Computed values

When Sc6Ni16Si7 [Fm-3m] is calculated with r2SCAN meta-GGA, the shear modulus is 92 GPa and the elastic modulus is 235 GPa. When trigonal gallium aluminum nitride Ga3AlN4 [P3m1] is calculated with r2SCAN meta-GGA, the shear modulus is 118 GPa and the elastic modulus is 296 GPa. We ran r²SCAN+U on Gd2W2O9 [P21/c] and found that its shear modulus is 58 GPa and its elastic modulus is 153 GPa. When tetragonal Ho2Be2SiO7 [P-42_1m] is calculated with r2SCAN meta-GGA, the shear modulus is 99 GPa and the elastic modulus is 251 GPa. When Mg5VO6 [C2/m] is calculated with r2SCAN meta-GGA, the shear modulus is 130 GPa and the elastic modulus is 312 GPa. When triclinic Gd2Ge2O7 (gadolinium pyrogermanate) [P1] is calculated with r2SCAN meta-GGA, the shear modulus is 48 GPa and the elastic modulus is 126 GPa. We ran r2SCAN meta-GGA on orthorhombic lanthanum gallium selenide La3GaSe6 [Cmc2_1] and found that its shear modulus is 21 GPa and its elastic modulus is 55 GPa. We ran r²SCAN+rVV10 on monoclinic silicon pyrophosphate and found that its shear modulus is 79 GPa and its elastic modulus is 172 GPa. We ran r2SCAN meta-GGA on Y5HfIr6 [Cmmm] and found that its shear modulus is 42 GPa and its elastic modulus is 116 GPa. We ran r2SCAN meta-GGA on FePSe [P21/c] and found that its shear modulus is 127 GPa and its elastic modulus is 297 GPa. When monoclinic rubidium manganese oxide Rb3MnO3 [P2_1/c] is calculated with r2SCAN meta-GGA, the shear modulus is 17 GPa and the elastic modulus is 44 GPa. When rhombohedral rubidium magnesium fluoride Rb4MgF6 [R-3c] is calculated with r²SCAN+rVV10, the shear modulus is 19 GPa and the elastic modulus is 48 GPa. We ran r2SCAN meta-GGA on trigonal hafnium aluminum carbide HfAl4C4 [P-3m1] and found that its shear modulus is 134 GPa and its elastic modulus is 324 GPa. When ilmenite-type zinc metagermanate is calculated with DFT (PBEsol), the shear modulus is 55 GPa and the elastic modulus is 151 GPa. When Zr2Ni2In [P4/mbm] is calculated with r2SCAN meta-GGA, the shear modulus is 65 GPa and the elastic modulus is 168 GPa. When half-Heusler CaAuBi is calculated with DFT (PBEsol), the shear modulus is 28 GPa and the elastic modulus is 72 GPa. When trigonal lithium zirconium telluride LiZr3Te6 [P-31m] is calculated with r²SCAN+rVV10, the shear modulus is 24 GPa and the elastic modulus is 59 GPa. We ran r²SCAN+rVV10 on monoclinic thallium chromium tin sulfide TlCrSnS4 [Pm] and found that its shear modulus is 23 GPa and its elastic modulus is 58 GPa. We ran r2SCAN meta-GGA on cubic barium niobium oxide Ba3Nb4O12 [Im-3m] and found that its shear modulus is 114 GPa and its elastic modulus is 286 GPa. When B20 cobalt monosilicide is calculated with r²SCAN+rVV10, the shear modulus is 135 GPa and the elastic modulus is 344 GPa. We ran r2SCAN meta-GGA on C15 ScAl2 [Fd-3m] and found that its shear modulus is 80 GPa and its elastic modulus is 187 GPa. We ran DFT (PBEsol) on antiperovskite Ti3InN and found that its shear modulus is 31 GPa and its elastic modulus is 88 GPa. We ran r2SCAN meta-GGA on tetragonal copper beryllium gallium selenide CuBe2GaSe4 [I-4] and found that its shear modulus is 43 GPa and its elastic modulus is 109 GPa. When orthorhombic intermetallic NdThCo4 [Pmmm] is calculated with r2SCAN meta-GGA, the shear modulus is 32 GPa and the elastic modulus is 87 GPa. When hexagonal Ra2Mn2Sb2O [P6_3/mmc] is calculated with r²SCAN+rVV10, the shear modulus is 29 GPa and the elastic modulus is 72 GPa. When telluronevskite (Bi3TeSe2) is calculated with r²SCAN+rVV10, the shear modulus is 19 GPa and the elastic modulus is 47 GPa. When tetragonal Be5Te3Se2 [I-4m2] is calculated with r²SCAN+rVV10, the shear modulus is 47 GPa and the elastic modulus is 115 GPa. We ran r2SCAN meta-GGA on rhombohedral intermetallic Ba2Pt [R-3m] and found that its shear modulus is 7 GPa and its elastic modulus is 17 GPa. We ran r²SCAN+U on orthorhombic strontium calcium copper oxide SrCaCuO3 [Imm2] and found that its shear modulus is 64 GPa and its elastic modulus is 163 GPa. We ran r2SCAN meta-GGA on Ca3ErPd4 [Im-3m] and found that its shear modulus is 30 GPa and its elastic modulus is 79 GPa. We ran r2SCAN meta-GGA on CsAu2In2 [I4/mmm] and found that its shear modulus is 10 GPa and its elastic modulus is 27 GPa. We ran r2SCAN meta-GGA on cubic intermetallic Re12Fe17 [I-43m] and found that its shear modulus is 83 GPa and its elastic modulus is 223 GPa.